DFT results

We ran r2SCAN+rVV10 on Li3PaSn2Te6 (space group C2/m) and found that its V_zz(Sn) is -0.91 ×10²¹ V/m² and its η of the EFG at Sn is 0.61.